{"formula": "FLiRb2Te", "sg": "P4/mmm", "xc": "SevenNet-l3i5 (machine-learned potential)", "energy of formation [eV/atom]": -1.51}